DFT results

Q: What does r2SCAN+rVV10 give for monoclinic La₂YHfAs₄ (P2/m)?
A: The NN Hf–As separation is 2.78 Å, the NN Y–As separation is 2.88 Å and the NN La–As separation is 2.99 Å.

Task: estimate the r2SCAN+rVV10 result for monoclinic SrLa₃Bi₄ (P2/c).
Answer: plasma frequency 2.33 eV, rms Fermi velocity ⟨v_F²⟩^(1/2) 3.51 ×10⁵ m/s, ρ_0 × λ 35.3 ×10⁻¹⁶ Ω m², lowest plasma frequency ω_p 2.18 eV, maximum plasma frequency 2.45 eV and ρλ product along the best axis 32.4 ×10⁻¹⁶ Ω m²